Computed values

| Compound | Symmetry | System | Method | Remark | Result | observed |
|---|---|---|---|---|---|---|
| wurtzite GaN with Lu on 16.7% of the cation sites | - | (0001) film at +1% biaxial strain, one quasi-random Ga40Lu8N48 cell | r2SCAN+rVV10 | - | mean Bader charge of Ga 1.64 e; mean Bader charge of Lu 1.96 e; mean Bader charge of N -1.70 e | - |
| decomposition of surface-bound NH2NH to surface-bound NHNH and H on Ru(0001) with 9.8 coadsorbed F atoms per nm² | - | 1.02 nm² of surface per periodic cell | RPBE//rev-vdW-DF2 | - | activation barrier from the adsorbed reactant 1.96 eV; reverse activation barrier from the separately adsorbed products 0.89 eV; energy of the transition state less that on the clean surface, both relative to the gas 0.28 eV | - |
| breakdown of CH2NC already adsorbed on molybdenum (110) into CH2* and CN* | - | - | RPBE//rev-vdW-DF2 | - | activation barrier from the adsorbed reactant 0.63 eV | - |
| hexagonal Ti5Si3(10-10) | P63/mcm | outer planes as cut: Ti2/Ti2/Ti2Si2/Ti2 at depths of 0.0/0.5/2.2/3.8 Å | RPBE//rev-vdW-DF2 | not checked against measurements | work function 3.8 eV | Ti5Si3 (P63/mcm): work function = 3.71 eV |
| Si adatom overlayer on Co/Si-terminated CoSi2(110) | - | 1.21 nm² of surface per periodic cell | r2SCAN+rVV10//rev-vdW-DF2 | not checked against measurements; at best metastable in rev-vdW-DF2 | mean formation energy per adsorbate (16.5 per nm², against SiH4(g) and H2(g)) -0.24 eV | - |
| amorphous Ga-Zn mixed oxide with a molar Ga-to-Zn ratio of 5:1 | - | O atom (neighbours Ga at 1.84 Å (which has 4 O), Ga at 1.89 Å (3 O), Ga at 1.94 Å (5 O); 2.78 Å from the defect) at an O vacancy (charge +1; the missing O was bonded to 3 Ga; nearest metals Ga at 1.6 Å, Ga at 2.3 Å, Ga at 2.5 Å, Ga at 2.9 Å and Ga at 3.3 Å) | HSE06 on r2SCAN geometries | a learned potential made the glass; it may ionize in a larger cell; this form is never the stable one in HSE06 | net s spin on the atom (in its PAW sphere) 0.008 electrons; net p spin on the atom (in its PAW sphere) 0.029 electrons | - |
| 3C-SiC | - | substitutional Se impurity at the C site, q = +1, 1 unpaired spin, without phonon-carrier scattering | PBEsol (partly with r2SCAN force constants) + T-matrix and Boltzmann transport | the same calculation in r2SCAN missed its lab check on dopants that give free carriers; the defect's scattering is probably a little low; leaves out scattering by the defect's spin or reorientation; may not be converged in the phonon mesh | lattice thermal conductivity at 300 K (1e17 defects/cm³) 479 W/(m K); lattice thermal conductivity at 300 K (1e18 defects/cm³) 455 W/(m K); lattice thermal conductivity at 300 K (1e19 defects/cm³) 361 W/(m K); lattice thermal conductivity at 300 K (1e20 defects/cm³) 197 W/(m K) | - |
| InGaZnO4 in the amorphous phase | - | Ga atom (bonded to 4 O; 3.36 Å from the defect) at interstitial H (charge -1; as H on metal; nearest metals Ga at 1.9 Å, In at 1.9 Å, Ga at 3.2 Å, Ga at 3.2 Å and Ga at 3.4 Å) | LAK on r2SCAN geometries | such values missed their lab check; a learned potential made the glass; usually not the lowest form at this charge; includes a lasting rearrangement of the glass | quadrupole coupling C_Q of ⁷¹Ga 13.6 MHz | - |
| loss of one H atom from adsorbed HCOO to the Rh(111) surface, leaving CO2* and H*, at a CO precoverage of 6.0 per nm² | - | 1.01 nm² of surface per periodic cell | RPBE//rev-vdW-DF2 | the barrier may be too high, as the path starts above the reactants' lowest state | activation barrier from the adsorbed reactant 0.83 eV; reverse activation barrier from the separately adsorbed products 1.18 eV; energy of the transition state less that on the clean surface, both relative to the gas -0.04 eV | - |
| a-HfO2 with a surface OH coverage of 6.7 per nm² | - | reaction HfCl4 → HfCl3* + Cl* at a full inhibitor layer of bis(dimethylamino)dimethylsilane (bound by SiMe2(NMe2)2 + H* → SiC4H12N* + C2H7N; 1.7 per nm²), in-plane cell area 1.19 nm², pressure of the gas 10 Pa | transition-state theory on rev-vdW-DF2//r2SCAN+rVV10 | not checked against measurements; includes a rearrangement of the surface; one patch of a glass that a learned potential made; with estimated vibrations | log10 of the rate constant of the reaction from the adsorbed state in s⁻¹ (250 °C) 1.6 | - |
| reaction Mo(Cp)* → Mo(cyclo[CCHCHCHCH])* + H* on Si-terminated Mo3Si(110) | - | - | rev-vdW-DF2 | this method puts whole depositions too far uphill | reaction energy (each species adsorbed separately) 0.55 eV | - |
| Ga2O3 in the amorphous phase | - | Ga atom (bonded to 4 O; 2.75 Å from the defect) at interstitial H (charge -1; as H on metal; nearest metals Ga at 1.6 Å, Ga at 2.3 Å, Ga at 2.6 Å, Ga at 2.7 Å and Ga at 3.1 Å) | LAK on r2SCAN geometries | such values missed their lab check; a learned potential made the glass; usually not the lowest form at this charge; includes a lasting rearrangement of the glass | quadrupole coupling C_Q of ⁷¹Ga 13.4 MHz | - |
| rhombohedral MoF3 | R-3c | - | RPBE//rev-vdW-DF2 | not checked against measurements; has imaginary modes; open d shells are described poorly without a U | formation energy -2.1 eV per atom | - |
| interstitial F in amorphous In-Zn oxide (In:Zn = 5:1) | - | at a site where it rests at charge -1 as a fluoride ion, with F bonded to Zn at 1.94 Å, In at 2.15 Å, Fermi level at the conduction band minimum, against ½F2 | DD-PBE0 | a learned potential made the glass; not checked against measurements; one site in one model | formation energy (charge -1) -3.08 eV | - |
| AlN | - | substitutional C impurity at the N site, energetically preferred configuration in each charge state | hybrid DFT (HSE06) | not checked against measurements | transition level above the valence band top at a hydrostatic volume change of -1.5% (0/-1) 1.687 eV; transition level above the valence band top at a hydrostatic volume change of +1.5% (0/-1) 1.665 eV; transition level above the valence band top at -2% biaxial strain in the (001) plane (0/-1) 1.875 eV; transition level above the valence band top at +2% biaxial strain in the (001) plane (0/-1) 1.558 eV; transition level above the valence band top at -1% strain under uniaxial stress along [100] in the most favourable orientation (0/-1) 1.709 eV; transition level above the valence band top at +1% strain under uniaxial stress along [100] in the most favourable orientation (0/-1) 1.657 eV | - |
| rearranged form of bare C54-TiSi2(001), after adsorbing 23.0 H per nm² | - | reaction H(g) → H(surface), simulation cell with a 1.57 nm² cross-section parallel to the surface | rev-vdW-DF2//r2SCAN+rVV10 | not checked against measurements; a rebuilt layer, which a real surface needn't reach | mean reaction energy (from zero up to this coverage) -2.54 eV | - |
| pristine W(110) | - | C atom (bonded to 3 F and C; C-F 1.33 to 1.39 Å, C-C 1.50 Å) of intact adsorbed hexafluoroacetylacetone (enol), adsorbate coverage of 0.88 per nm² | PBEsol ΔSCF on r2SCAN+rVV10 geometries | its lab check passed, but had no case like this | core-level C 1s binding energy (from the Fermi level, calibrated to one measured line) 291.48 eV | - |
| AlCl3 adsorbed on hydroxylated α-quartz SiO2(0001) with 9.7 geminal OH groups per nm² | - | molecularly adsorbed at 0.70 per nm² | RPBE-D3//r2SCAN+rVV10 | the same calculation in r2SCAN+rVV10 missed its lab check; counts from the monomer, though the vapour can be largely dimers | adsorption energy (negative if bound) -1.34 eV | - |
| the gas-phase dissociative ionization e⁻ + CoCl(CO) → CoCl + CO⁺ + 2 e⁻ | - | - | CCSD(T)//ωB97X-D3(BJ) | not checked against measurements; spin-contaminated | thermochemical threshold energy at 0 K 16.02 eV | - |
| V_O near the a-SiO2/a-InGaZnO4 interface, model 2 | - | at a depth of 0.5 Å in amorphous InGaZnO4 from interface 2, with 2 In and 1 Si nearest neighbors | TASK | one site in one model; one charge is only metastable; the defect moves or rebonds away from this site; not converged with the cell's size; a lower structure may be missing; the same calculation in HSE06 missed its lab check | transition level above valence band of amorphous InGaZnO4 (+2/+1) 3.73 eV | - |
| clean a-Al2O3 surface | - | reaction HfCl4 → HfCl3* + Cl*, in-plane cell area 1.11 nm², pressure of the gas 10 Pa | transition-state theory on r2SCAN+rVV10 | this method missed its lab check on sticking probabilities; one patch of a glass that a learned potential made; the product can fall back, so it assumes a further step that takes 1 s | log10 of the net rate per site in s⁻¹, ignoring competing reactions (150 °C) 2.1; log10 of the net rate per site in s⁻¹, ignoring competing reactions (250 °C) 1.7; log10 of the net rate per site in s⁻¹, ignoring competing reactions (350 °C) 1.5; log10 of the net rate per site in s⁻¹, ignoring competing reactions (450 °C) 1.3 | - |
| isolated slab with 6 metal-atom layers built from bulk ferroelectric Pca21 HfO2 in the (001) orientation | - | polar axis [001], (1×2) surface cell of 52 Å² with 2 × (OH⁻ adsorbed on the P+ surface, H⁺ on the P− surface) and 2 Sc_Hf + 1 V_O, dopants at the slab center | r2SCAN+rVV10 | not checked against measurements | mean effective coordination number of Sc 5.8; mean bond length of Sc 2.131 Å; mean Bader charge of Sc 2.11 e; shortest distance from Sc to Sc 3.32 Å; shortest distance from Sc to O vacancy 2.03 Å; mean change in the bond vectors far from the dopants 0.14 Å | - |
| t-ZrO2:Ca (P42/nmc) with 6.25% Ca on the cation sublattice and 3.12% charge-compensating V_O on the O sublattice | - | lattice-matched to the polar phase's (111) plane under -2% biaxial strain, own minimum-energy orientation, cation disorder from a single Zr30Ca2O62 SQS | r2SCAN+rVV10 | the tetragonal cell is distorted, and is tetragonal only on average | effective coordination number of Ca 6.9; mean bond length of Ca 2.351 Å; effective coordination number of Zr 6.8; mean bond length of Zr 2.148 Å; effective coordination number of O 3.5; mean bond length of O 2.157 Å | - |
| amorphous multicomponent oxide with In, Ga and Zn cations in a mole ratio of 10:1:1 | - | O atom (bonded to 3 In and 1 Zn; 3.47 Å from the defect) at an O vacancy (charge 0; the missing O was bonded to 3 In; nearest metals In at 1.8 Å, In at 1.8 Å, In at 3.0 Å, In at 3.2 Å and In at 3.5 Å) | HSE06 on r2SCAN geometries | such values missed their lab check; a learned potential made the glass | quadrupole coupling C_Q of ¹⁷O 3.31 MHz | - |